Simulation summary

NiAl4Ga (P4/mmm) (constrained to the NiAl4Si lattice) was studied in LAK, where its density of states within about 0.2 eV of the Fermi level equals 0.223 states/eV per atom.
Mo (Pm-3n) was studied in LDA, where its density of states within about 0.2 eV of the Fermi level equals 0.584 states/eV per atom.
Within LDA, Au2Ni3Sn2 (R-3m) is found to have a density of states within about 0.2 eV of the Fermi level of 0.452 states/eV per atom.
Within HSE, SrAgZn2Sn (Imm2) is found to have a density of states within about 0.2 eV of the Fermi level of 0.402 states/eV per atom.
B2 PdCu was studied in sX-LDA, where its density of states within about 0.2 eV of the Fermi level equals 0.151 states/eV per atom and its mean Fermi velocity equals 13.27 10⁵ m/s.
Within r²SCAN+rVV10, Fe2CoGe (P4/mmm) (-1% equibiaxial strain in (100)) is found to have a density of states within about 0.2 eV of the Fermi level of 0.676 states/eV per atom, a mean Fermi velocity of 4.050 10⁵ m/s, a spin polarisation near the Fermi level of -48.06 %, a largest spin moment on one atom of 2.870 μB, an energy relative to the unstrained cell of 1.529 meV/atom and a mean in-plane stress, positive in tension of -1.947 GPa.
LaZnAl (P4/nmm) was studied in r²SCAN, where its density of states within about 0.2 eV of the Fermi level equals 0.696 states/eV per atom, its Drude plasma energy (mean over directions) equals 3.142 eV, its Drude plasma energy (in the basal plane) equals 3.549 eV, its Drude plasma energy (along c) equals 2.104 eV, its resistivity times mean free path, ρλ (mean over directions) equals 25.45 10⁻¹⁶ Ω m² and its resistivity times mean free path, ρλ (in the basal plane) equals 21.50 10⁻¹⁶ Ω m².
Within WC, TaPt (P4/mmm) is found to have a density of states within about 0.2 eV of the Fermi level of 0.554 states/eV per atom and a mean Fermi velocity of 6.470 10⁵ m/s.
Within LDA, NiInSn (I4/mmm) (constrained to the NiAuSn lattice) is found to have a density of states within about 0.2 eV of the Fermi level of 0.333 states/eV per atom.
Rb2NaHgF6 (Fm-3m) was studied in r²SCAN (remark: doubtful: the average over energy may be far from the value at the Fermi level itself, and can even change the other way), where its density of states within about 0.2 eV of the Fermi level equals 0.841 states/eV per atom.
PdFe8 (I4/mmm) was studied in r²SCAN+rVV10, where its density of states within about 0.2 eV of the Fermi level equals 0.502 states/eV per atom, its spin polarisation near the Fermi level equals -53.73 % and its largest spin moment on one atom equals 2.932 μB.
Within HSE, RbMoSeO6 (P312) (+1% uniaxial strain along [11-20]) (remark: doubtful: the k-mesh, or the interpolation on it, may be too coarse) is found to have a density of states within about 0.2 eV of the Fermi level of 0.154 states/eV per atom.
Within HSE12s, Fe2Ni2Tl (R-3m) is found to have a density of states within about 0.2 eV of the Fermi level of 0.379 states/eV per atom, a spin polarisation near the Fermi level of -37.21 % and a largest spin moment on one atom of 3.307 μB.
Ga3P2Bi (P3m1) (constrained to the Ga3P2Sb lattice) was studied in GGA-PBEsol, where its density of states within about 0.2 eV of the Fermi level equals 0.172 states/eV per atom.
Nb2VRh (P4/mmm) was studied in HSE, where its density of states within about 0.2 eV of the Fermi level equals 0.618 states/eV per atom and its mean Fermi velocity equals 3.697 10⁵ m/s.
HfZrSe2Te2 (P-3m1) (-1% equibiaxial strain in (0001)) was studied in HSE12, where its density of states within about 0.2 eV of the Fermi level equals 0.145 states/eV per atom.
Within r²SCAN+D3(BJ)-ATM, Ca2MgPd2 (Immm) ((001) in-plane biaxial strain of +2.4%, no out-of-plane cell relaxation) is found to have a density of states within about 0.2 eV of the Fermi level of 0.405 states/eV per atom, an energy relative to the unstrained cell of 11.91 meV/atom and a mean in-plane stress, positive in tension of 3.362 GPa.
Within optB88-vdW, Hf4NiGe (I422) (remark: doubtful: the average over energy may be far from the value at the Fermi level itself, and can even change the other way) is found to have a density of states within about 0.2 eV of the Fermi level of 1.151 states/eV per atom.
Within optB88-vdW, Ta3VW4 (Cmmm) is found to have a density of states within about 0.2 eV of the Fermi level of 0.786 states/eV per atom.
Pt2CuAl (Pmmm) was studied in HSE, where its density of states within about 0.2 eV of the Fermi level equals 0.174 states/eV per atom and its mean Fermi velocity equals 11.16 10⁵ m/s.
LaMg (Imma) was studied in GGA-PBEsol, where its density of states within about 0.2 eV of the Fermi level equals 0.888 states/eV per atom, its mean Fermi velocity equals 3.518 10⁵ m/s, its Drude plasma energy (mean over directions) equals 3.553 eV and its resistivity times mean free path, ρλ (mean over directions) equals 17.01 10⁻¹⁶ Ω m².
BaCuZnGa (R3m) was studied in r²SCAN, where its density of states within about 0.2 eV of the Fermi level equals 0.576 states/eV per atom and its mean Fermi velocity equals 4.613 10⁵ m/s.
Within LDA, CaCuAsN (P4/nmm) is found to have a density of states within about 0.2 eV of the Fermi level of 0.195 states/eV per atom.
Ti2Pt2Ni2InAl (P-4m2) (at 6 GPa) was studied in r²SCAN, where its density of states within about 0.2 eV of the Fermi level equals 0.745 states/eV per atom.